[r²SCAN+U] EuPdSi (space group P213): Curie Weiss temperature = -15 K
[r²SCAN] CaGdCuS₃ (calcium gadolinium copper sulfide) (space group Cmcm): Curie Weiss temperature = -1.8 K
[r²SCAN] Rh-Pt-Cu compound Rh₂Pt₉Cu (space group P4/mmm): Curie Weiss temperature = 89 K
[r²SCAN+U] TaVO₄ (tantalum vanadium oxide) (space group C2/m): Curie Weiss temperature = -1.8 K